Computed values

Within MACE-MPA-0 (machine-learned potential), intermetallic Hf8Pd (I4/mmm, no. 139) is found to have a ΔEf of -0.06 eV per atom.
Within GGA-PBEsol, the calcium rhenium fluoride CaReF6 (R-3, no. 148) (-2% biaxial strain in the (11-20) plane) is found to have a V/N of 17.3 Å³/atom.
Within PET-OMat-S (machine-learned potential), CsVSe2 (C2/c) is found to have a ΔEf of -0.98 eV per atom.
intermetallic LaAuGa6 (P4/mmm, no. 123) (-2% biaxial strain in the (100) plane) was studied in HSE, where its electronic DOS in a window of about ±0.2 eV centered on the Fermi energy equals 0.187 states/eV per atom and its mean in-plane stress (negative in compression) equals -3.107 GPa.
Within GGA-PBEsol, the hafnium niobium molybdenum nitride HfNbMo2N4 (P2/m, no. 10) is found to have a Debye temperature from elastic constants of 655.1 K.
Within r²SCAN, the manganese indium gallium carbide Mn6InGaC2 (Fm-3m, no. 225) (-2% uniaxial strain along [001]) is found to have a min. optical phonon freq. at Γ (imag. as negative) of 106.8 cm⁻¹.
Cd5Mg2STe6 (R3m, no. 160) (+1.2% biaxial strain in the (0001) plane) was studied in r²SCAN, where its min. optical phonon freq. at Γ (imag. as negative) equals 17.67 cm⁻¹.
Within LDA, Ti4B2PSe (P-6m2, no. 187) is found to have a V/N of 13.1 Å³/atom.
Within SG4, Pt7Cu (Fm-3m) is found to have an electronic DOS in a window of about ±0.2 eV centered on the Fermi energy of 1.170 states/eV per atom.
Within GGA-PBEsol, Ta5NbC4 (P4/m) (at 1.5 GPa) is found to have an electronic DOS in a window of about ±0.2 eV centered on the Fermi energy of 0.411 states/eV per atom.
Mg2Zr2Al (I4/mmm) was studied in GGA-PBEsol, where its min. optical phonon freq. at Γ (imag. as negative) equals 103.2 cm⁻¹.
Within PET-OMat-S (machine-learned potential), the barium lanthanum nickel arsenide BaLaNi2As2 (P-3m1, no. 164) is found to have a C44 of 30.10 GPa, a polycrystalline Poisson's ratio ν (Hill average) of 0.318, a vL (polycrystal) of 4.138 km s⁻¹, a speed of sound (shear waves, polycrystal) of 2.136 km s⁻¹ and a Debye temperature from elastic constants of 252.0 K.
Within r²SCAN, Ta2Ga (P63/mmc) (remark: without LO-TO splitting) is found to have a highest phonon wavenumber at q = 0 (without LO–TO splitting) of 236 cm⁻¹.
the titanium aluminum oxide Ti2AlO (P63/mmc, no. 194) was studied in SCAN, where its electronic DOS in a window of about ±0.2 eV centered on the Fermi energy equals 0.637 states/eV per atom.
the hafnium vanadium oxide HfV2O (Cmmm, no. 65) was studied in PBEsol+DMFT, where its largest lasting magnetic moment of any d shell in the paramagnetic regime equals 0.419 μ_B, its maximum short-time (τ = 0) d-shell moment equals 1.922 μ_B and its quasiparticle mass enhancement factor m*/mb equals 1.429.
Ag3TlBi2O6 (C2/m) was studied in r²SCAN, where its calculated density equals 8.169 g/cc, its mean nearest-neighbour (NN) spacing equals 2.133 Å, its unit-cell edge length a equals 6.196 Å, its unit cell dimension b equals 10.73 Å, its unit cell dimension c equals 6.690 Å and its conventional unit cell angle β equals 107.8 °.
B20 RuGe (P213, no. 198) was studied in r²SCAN, where its min. optical phonon freq. at Γ (imag. as negative) equals 120.8 cm⁻¹.
Within PET-MAD-S 1.6 (machine-learned potential), SnLiCsBr4Cl2 (C2, no. 5) is found to have a ΔEf of -1.49 eV per atom.
Within HSE, Na2H2ClF3 (Pm) (+4.5% biaxial strain in the (001) plane) is found to have a maximum first-shell Na–neighbour separation r_max of 2.985 Å and a (001) out-of-plane strain of -2.599 %.
Within optB88-vdW, β-WB (Cmcm) (+1% uniaxial strain along [001]) is found to have an electronic DOS in a window of about ±0.2 eV centered on the Fermi energy of 0.402 states/eV per atom, an average band velocity magnitude at EF of 6.535 10⁵ m/s, an elastic strain energy of 1.170 meV per atom and a uniaxial stress (tension positive) of 3.655 GPa.
the strontium ruthenium aluminum oxide Sr2RuAlO6 (Fm-3m, no. 225) (+0.5% biaxial strain in the (001) plane) was studied in LDA (remark: not the ground state), where its net spin moment equals 0.16 μ_B/atom.
Within r2SCAN+SOC, AlTlSb2 (I-42d) is found to have a calculated band gap Eg of 0.00 eV.
Within HSE, TlK2AsI6 (R3, no. 146) is found to have a calculated band gap Eg of 1.87 eV.
BaReN3 (Cmcm) was studied in SevenNet-l3i5 (machine-learned potential), where its V/N equals 16.6 Å³/atom.